First-principles data

optB88-vdW//rev-vdW-DF2 predicts that adsorbed CH3CH2CH2CH2 on Al-terminated Ni2Al3(10-11) (remark: the same calculation in rev-vdW-DF2 missed its lab check) has a formation energy (against CH4(g) and H2(g)) of 1.52 eV.
HSE06 (partly with r2SCAN force constants) + T-matrix gives interstitial Fe in BN (F-43m) (charge +1, 1 unpaired electron) (remark: not checked against measurements; the defect's scattering is probably a little low; a charged defect's resonance can depend on the cell's size; leaves out scattering by the defect's spin or reorientation; from a small supercell, whose images affect the defect strongly; rough, as a distortion around the defect is nearly unstable) a lowest resonant phonon-scattering frequency (sharp or broad, from the scattering phase shifts) of 4.2 THz.
rev-vdW-DF2 predicts that the surface reaction SiH3CH3_ad → SiH2CH3_ad + H_ad on Si-precovered, Si-terminated C54-TiSi2(111) (8.8 Si_ad nm⁻²) (1.36 nm² cell) (remark: this method missed its lab check on clean surfaces' barriers; it binds differently on the clean surface; the clean surface's value is doubtful) has an energy of the transition state less that on the clean surface, both relative to the gas of 1.00 eV.
DFT (r2SCAN) gives wurtzite AlN with Mg on 25% of the cation sites and Zr on 25% of the cation sites, with the dopants confined to every second basal plane (stress-free, Al24Mg12Zr12N48 cell) (remark: the same calculation in r2SCAN+rVV10 missed its lab check) an electromechanical coupling kt² of 15.0 %.